{"formula": "MnHPO3", "sg": "P2_1/c, #14", "xc": "r2SCAN+U", "dE_g/dP [meV/GPa]": -16.5, "computed volumetric deformation potential of the energy gap [eV]": 0.98, "computed change in the smallest direct energy gap per unit volumetric strain [eV]": 1.28, "volume dependence of the magnetic moment, ∂ln m/∂ln V": 0.04, "hydrostatic bulk modulus [GPa]": 59.8}